Ag4TeO4S (No. 198), at 20 gigapascals
functional: DFT (r2SCAN)
direction-averaged hole mass mh (harmonic mean): 2.270 mₑ

In4AlP3Bi2 (No. 119)
functional: MACE-MPA-0 (machine-learned potential)
volume: 30 A^3/atom

SnWS3Se (No. 160)
functional: rVV10
volume: 22 A^3/atom

Cd2SnZn2Te5 (No. 9)
functional: WC
remark: doubtful: it includes the strain energy of another functional's geometry
formation energy: -0.2 eV per atom

Na2InBiI6 (No. 146), +1% (0001) biaxial strain
functional: GLLB-SC
computed Eg^dir: 2.835 eV

GaAl5P6 (P31m)
functional: DFT (PBEsol)
a: 6.680 angstrom
lattice parameter c: 6.338 angstrom
density: 2.647 g/cc
mean NN distance: 2.363 angstrom
shortest center-to-vertex distance in the Ga coordination polyhedron: 2.360 angstrom
first-shell Ga bond distance (max.): 2.366 angstrom

CdGaAlSe2TeS (P1)
functional: DFT (PBEsol)
remark: doubtful
direction-averaged hole mass mh (harmonic mean): 0.417 mₑ

VNiSi (No. 189)
functional: DFT (PBEsol)
remark: not the ground state
min. optical phonon freq. at Γ (imag. as negative): 173.9 cm⁻¹

Nb3Al (P4/mmm)
functional: AM05
D(E) averaged from about 0.2 eV below to about 0.2 eV above EF: 0.692 states/eV per atom

Mg2SnSiN4 (I-4)
functional: DFT (LDA)
volume: 12 A^3/atom

KAgH3 (I4/mmm)
functional: vdW-DF2
direction-averaged hole mass mh (harmonic mean): 0.286 mₑ
VRH shear modulus G: 11.24 GPa
polycrystalline Young's modulus (Hill): 27.39 GPa
C11: 29.33 GPa
C12: 6.47 GPa

In4Al3P4As3 (No. 160)
functional: MACE-MPA-0 (machine-learned potential)
volume: 25 A^3/atom

PbCuTiH6 (No. 216)
functional: AM05
magnetization M: 0.1 μ_B/atom

PdCoPt4 (Pmmm)
functional: GAM
remark: doubtful
magnetocrystalline anisotropy energy (positive for an easy axis): 0.254 meV per atom
magnetocrystalline anisotropy energy density (positive for an easy axis): 2.672 MJ/m³
atomic orbital magnetic moment (most magnetic element): 0.068 μ_B

MgCd3Te4 (No. 115)
functional: PET-OMat-S (machine-learned potential)
C44: 17.77 GPa
Hill-averaged Poisson ratio: 0.337
polycrystalline P-wave velocity: 3.200 km s⁻¹
isotropic aggregate VS: 1.587 km s⁻¹
θD from elastic constants: 160.8 K

HfZrPt12In2 (I4/mmm), +4.5% biaxial strain in the (110) plane
functional: hybrid DFT (HSE06)
computed band gap Eg: 0.0 eV